First-principles data

crystal	symmetry	system	theory	remark	result
tungsten chromium silicide (WCr2Si6)	C222, no. 21	(001) face, 12.8 Å thick film	SevenNet-0 (machine-learned potential)	-	surface formation energy 1.45 J m⁻²
GaAlNAs	P3m1, no. 156	(11-20) face, 3.6 Å thick film	DFT (r2SCAN)	-	electron affinity χ 3.02 eV
CdTiBr6	-	sheet	DFT-PBEsol	-	average nearest-neighbor distance ⟨dNN⟩ 2.537 Å; vertical distance between the top and bottom atoms 2.976 Å; cell parameter a 6.726 Å; average bond length from Br to its 2 closest atoms 2.627 Å
ordered Ge0.25Si0.75O2	C2, no. 5	neutral Si-site vacancy (V_Si) (site 1 of 2), 24-site supercell, all Δμ = 0 relative to the elemental phases	DFT-PBE	doubtful: it includes the strain energy of another functional's geometry	defect formation enthalpy ΔHf 14.96 eV